{"formula": "tetragonal platinous sulfide", "sg": "P42/m", "measured": "PtS (P42/mmc): optical gap 0.8 eV (300 K, direct)", "xc": "r2SCAN+rVV10", "calculated largest energy gap near the Fermi level [eV]": 0.473, "calculated ε(lowest unoccupied) − ε(highest occupied) [eV]": 0.473}
{"formula": "triclinic H4CdCN2OCl2", "sg": "P-1", "case": "bromine at the chlorine position (2-fold site), 1 of 8 replaced", "xc": "HSE06+D3(BJ)", "calculated largest energy gap near the Fermi level [eV]": 5.221, "calculated ε(lowest unoccupied) − ε(highest occupied) [eV]": 5.221}
{"formula": "PdTeI2", "case": "sulfur at the iodine position (2-fold site) in a sheet, dopant: S, 25%", "xc": "rSCAN", "calculated largest energy gap near the Fermi level [eV]": 0.546, "calculated ε(lowest unoccupied) − ε(highest occupied) [eV]": 0.000}
{"formula": "SnPt2O6", "case": "neutral oxygen monovacancy (next to 3 Pt) in a sheet, 27-atom simulation cell", "xc": "DFT (PBEsol)", "calculated largest energy gap near the Fermi level [eV]": 1.073, "calculated ε(lowest unoccupied) − ε(highest occupied) [eV]": 1.073}
{"formula": "orthorhombic Zn2CdTe3", "sg": "Cmc21", "xc": "DD-RSH-CAM", "calculated largest energy gap near the Fermi level [eV]": 2.317, "calculated ε(lowest unoccupied) − ε(highest occupied) [eV]": 2.317}
{"formula": "monoclinic PtTeCl2", "sg": "P21/m", "xc": "HSE06 hybrid DFT", "calculated largest energy gap near the Fermi level [eV]": 2.119, "calculated ε(lowest unoccupied) − ε(highest occupied) [eV]": 2.119}
{"formula": "GeSb4STe6", "sg": "P-3m1", "case": "Hf substituting for Sb (next to 6 Te), 1 in 12", "xc": "rVV10", "calculated largest energy gap near the Fermi level [eV]": 0.401, "calculated ε(lowest unoccupied) − ε(highest occupied) [eV]": 0.000}
{"formula": "orthorhombic diarsenic pentaselenide", "sg": "Fdd2", "xc": "M08-SO", "calculated largest energy gap near the Fermi level [eV]": 4.714, "calculated ε(lowest unoccupied) − ε(highest occupied) [eV]": 4.714}
{"formula": "SrSiO3", "sg": "Pm-3m", "case": "Ir substituting for Si, 1 in 8", "xc": "DD-PBE0", "calculated largest energy gap near the Fermi level [eV]": 2.553, "total spin magnetic moment of the cell [μB]": 1}
{"formula": "orpiment (arsenious sulfide)", "case": "tellurium at the sulfur position (site 1 of 3), 1 of 24 replaced", "measured": "undoped As2S3 (monoclinic, P21/c): band gap 2.5 eV", "xc": "DD-RSH-CAM", "calculated largest energy gap near the Fermi level [eV]": 2.825, "calculated ε(lowest unoccupied) − ε(highest occupied) [eV]": 2.825}
{"formula": "chalcopyrite cadmium germanium diphosphide", "sg": "I-42d", "measured": "band gap 1.72 eV (chalcopyrite, 298 K, direct)", "xc": "TPSSh", "calculated largest energy gap near the Fermi level [eV]": 1.560, "calculated ε(lowest unoccupied) − ε(highest occupied) [eV]": 1.560}
{"formula": "trigonal ordered InSe0.5S0.5", "sg": "P3m1", "case": "tellurium at the selenium position (site 2 of 3), 1 of 9 replaced", "xc": "B1WC", "calculated largest energy gap near the Fermi level [eV]": 1.260, "calculated ε(lowest unoccupied) − ε(highest occupied) [eV]": 1.260}